Simulation summary

Al8Fe3 [C2/c] by DFT-r2SCAN (remark: metallic, and in good metals electrons carry most of the heat) → bulk-to-shear modulus ratio 1.22, v_l 7.47 km s⁻¹, transverse sound velocity 4.68 km s⁻¹, average sound velocity 5.15 km s⁻¹, Debye characteristic temperature 643 K, κ_L,min 1.6 W m⁻¹ K⁻¹